Simulation summary

formula	space group	system	method	result
LiNO2	Imm2	-	PBE	a-axis length 3.290 angstrom; unit cell dimension b 5.145 angstrom; c-axis lattice parameter 5.055 angstrom; density ρ 2.055 g cm⁻³; mean nearest-neighbor separation 1.521 angstrom; minimum nearest-neighbour distance 1.271 angstrom
Ga3PSb2	Imm2	-	r²SCAN	a-axis length 4.177 angstrom; unit cell dimension b 12.52 angstrom; c-axis lattice parameter 5.892 angstrom; density ρ 5.215 g cm⁻³; mean nearest-neighbor separation 2.464 angstrom; minimum nearest-neighbour distance 2.364 angstrom
ordered CdS0.75Te0.25	P3m1	Cl-for-S substitution (site 2 of 3), 1 in every 12 substituted	PBEsol	a-axis length 4.272 angstrom; c-axis lattice parameter 13.92 angstrom; average distance from the impurity site to the 4 nearest atoms 2.768 angstrom; volumetric strain based on volume per atom 2.010 %
Co2Zr	Fd-3m	Mo-for-Co substitution, 25% Mo doping	PBEsol	a-axis length 7.014 angstrom; average distance from the impurity site to the 6 nearest atoms 2.442 angstrom; volumetric strain based on volume per atom 9.157 %
Ba2O6PbZr	P4/mmm	N-for-O substitution (next to 2 Pb), 1 in every 24 substituted	PBE	a-axis length 6.057 angstrom; c-axis lattice parameter 4.295 angstrom; average distance from the impurity site to the 2 nearest atoms 2.160 angstrom; volumetric strain based on volume per atom 0.546 %
TiTaGe2Si2	C2	Nb substituting for Ta, 1 in 6	PBEsol	a-axis length 4.869 angstrom; unit cell dimension b 8.419 angstrom; c-axis lattice parameter 4.980 angstrom; average distance from the impurity site to the 14 nearest atoms 2.882 angstrom; volumetric strain based on volume per atom 0.049 %
GeSiN2O	P21	S substituting for N (next to 1 Ge and 2 Si), 8.33% S	PBEsol	a-axis length 5.432 angstrom; unit cell dimension b 5.055 angstrom; c-axis lattice parameter 5.456 angstrom; average distance from the impurity site to the 3 nearest atoms 2.263 angstrom; volumetric strain based on volume per atom 3.466 %
CdNiO6Ti2	R3	Bi-for-Cd substitution, 1 in every 4 substituted	PBE	a-axis length 5.213 angstrom; c-axis lattice parameter 14.51 angstrom; average distance from the impurity site to the 6 nearest atoms 2.352 angstrom; volumetric strain based on volume per atom 1.935 %